{"formula": "cubic Mn-Ni-Pd compound Mn4Ni3Pd", "sg": "Im-3m, no. 229", "case": "+1% biaxial strain parallel to (111)", "xc": "SevenNet-0 (machine-learned potential)", "cell volume per atom [Å^3/atom]": 13.6}
{"formula": "monoclinic Ag-Ni-Sn compound Ag2NiSn", "sg": "Pm, no. 6", "xc": "r²SCAN", "cell volume per atom [Å^3/atom]": 16.9}